First-principles data

According to TASK, near-interfacial oxygen vacancy in the SiO<sub>2</sub>/Si(001) system (1.1 Å into the amorphous SiO2 from interface 1) (remark: one site in one model; shallow levels aren't counted) has a most stable charge state over the full Si bandgap of 0.00 e.